- otherwise clean Si(111)-2×2 with adatoms, band of the bend of SiH bonded to four Si (mixed with the bend of GeH bonded to three Si; 2 modes per cell) at the reacting site before the step H* + H* → H2(g) (at an adatom and the nearest rest atom (Si-H and Ge-H)), 1.5 nm² cell: r2SCAN+rVV10 (remark: not checked against measurements) IR band intensity per simulation cell (electric field along the surface normal) 0.0 km/mol
- gaseous PH2SiBr3: ωB97X-D3(BJ) electric dipole moment 1.30 D
- SiO₂ on (111) silicon, Si atom (bonded to 4 Si at 2.38 to 2.48 Å; 1.4 Å from the defect's centre; 0.4 Å into the Si from the interface) at an O vacancy (charge 0; 1.0 Å into the amorphous SiO2 from the interface) in a stack: r2SCAN ΔSCF on HSE06 geometries (remark: atoms' shifts narrowly missed their lab check; one small model of the interface; the frozen core made Si's shifts 12% too large in test molecules) Si 2p BE shift (zero at the mean line inside defect-free Si) 0.31 eV
- hydrogenated amorphous silicon carbonitride (SiCN:H) with 21% H (modelled as Si46N32C26H28), reaction Si-C + HCl → Si-Cl + H-C of one molecule with one Si-C bond, at one 1.94 Å bond picked for a low transition state, with the attacked Si bonded to 2 N and 2 C, and the leaving C to 4 Si at angles of 85°, 91° and 134° to the bond: r2SCAN+rVV10 (remark: the glass is a bond-switching model; this glass's gap and easiest reactions may be those of defects; the highest of 2 saddles; a higher saddle may lie on the way) zero-point energy correction to the transition-state energy relative to the free gas and the empty glass -0.01 eV